Calculated properties

Formula & Symmetry & System & Functional & Remark & Result \\
\hline
Al$_{2}$O$_{3}$ layer on the (0001) surface of Al$_{0.25}$Ga$_{0.75}$N & - & Al atom (bonded to 4 O at 1.71 to 1.81 Å; 2.5 Å from the defect's centre; 4.2 Å into the amorphous Al2O3 from the interface at the N face (000-1) of Al0.25Ga0.75N) at an O vacancy (charge +1; spin moment 1 μB; 3.2 Å into the amorphous Al2O3 from the interface at the N face (000-1) of Al0.25Ga0.75N) in a stack & HSE06 ΔSCF & atoms' shifts narrowly missed their lab check; one small model of the interface; the glass has partly ordered; the mean of any spin-split line; the frozen core made Al's shifts 12% off in test molecules; includes this model's interface dipole & ΔBE(Al 2p) vs. the interior average of defect-free Al$_{0.25}$Ga$_{0.75}$N 1.69 eV \\
alpha-Al$_{2}$O$_{3}$ & R$\bar{3}$c, rhombohedral & substitutional Tc on the Al site (Tc$_{\mathrm{Al}}$), charge -2, atom: Al with 6 O at 1.91 to 1.96 Å, 2.5 Å from the defect & r2SCAN ΔSCF & such values missed their lab check, which had only other elements & Al 2p BE shift vs. pristine crystal -1.16 eV; initial-state contribution to the Al 2p core-level shift relative to the perfect crystal -0.97 eV; screening contribution to the Al 2p binding-energy shift with respect to the pristine crystal -0.19 eV \\
amorphous Al$_{2}$O$_{3}$ on an amorphous SiO$_{2}$ substrate & - & Al atom (bonded to 4 O at 1.71 to 1.81 Å; 3.6 Å from the defect's centre; 0.3 Å into the amorphous Al2O3 from the interface) at interstitial H (charge -1; 1.5 Å into the amorphous Al2O3 from the interface) in a stack & HSE06 ΔSCF & atoms' shifts narrowly missed their lab check; one small model of the interface; the frozen core made Al's shifts 12% off in test molecules & Al 2p binding energy shift relative to the average inside the defect-free amorphous Al$_{2}$O$_{3}$ -0.54 eV \\
amorphous Al$_{2}$O$_{3}$ on an amorphous InGa$_{3}$Zn$_{2}$O$_{8}$ substrate & - & Al atom (bonded to 6 O at 1.86 to 2.07 Å; 4.0 Å into the amorphous Al2O3 from the interface) in a stack & HSE06 ΔSCF & atoms' shifts narrowly missed their lab check; one small model of the interface; the frozen core made Al's shifts 12% off in test molecules & Al 2p core-level shift with respect to the mean binding energy in the a-Al$_{2}$O$_{3}$ interior 0.08 eV \\
w-AlN & - & substitutional P on the Al site (P$_{\mathrm{Al}}$), charge -2, atom: Al with 5 N at 1.93 to 2.07 Å, 4.6 Å from the defect & HSE06 ΔSCF on r2SCAN geometries & such values missed their lab check, which had only other elements & Al 2p BE shift vs. pristine crystal -0.97 eV \\
rhombohedral perovskite LaAlO$_{3}$ & - & La vacancy (V$_{\mathrm{La}}$), charge -3, atom: Al with 6 O at 1.86 to 1.94 Å, 3.2 Å from the defect & r2SCAN ΔSCF & such values missed their lab check, which had only other elements & Al 2p BE shift vs. pristine crystal -0.30 eV; initial-state contribution to the Al 2p core-level shift relative to the perfect crystal -0.32 eV; screening contribution to the Al 2p binding-energy shift with respect to the pristine crystal 0.02 eV \\
amorphous ZrO$_{2}$ on an amorphous Al$_{2}$O$_{3}$ substrate & - & Al atom (bonded to 3 O at 1.84 to 1.86 Å and 1 Zr at 3.18 Å; 1.6 Å from the defect's centre; 0.2 Å into the amorphous ZrO2 from the interface) at an O vacancy (charge 0; 1.7 Å into the amorphous ZrO2 from the interface) in a stack & r2SCAN ΔSCF on HSE06 geometries & atoms' shifts narrowly missed their lab check; one small model of the interface; the frozen core made Al's shifts 12% off in test molecules & Al 2p BE shift vs. the same atom without the defect -1.24 eV \\
c-Si & - & pair made of a S substitutional and an Al substitutional (S$_{\mathrm{Si}}$–Al$_{\mathrm{Si}}$), charge +1, atom: Al with 3 Si at 2.41 to 2.42 Å and 1 S at 2.49 Å, part of the defect & r2SCAN ΔSCF & such values missed their lab check, which had only other elements; one k-point can split like atoms by about 0.3 eV & Al 2p core-level shift with respect to Al_Si in the -1 charge state 1.63 eV; initial-state component of the Al 2p XPS chemical shift, referenced to aluminum substituting for silicon in the -1 charge state 1.52 eV; final-state relaxation contribution to the Al 2p BE shift (reference: Al on the Si sublattice at charge -1) 0.11 eV \\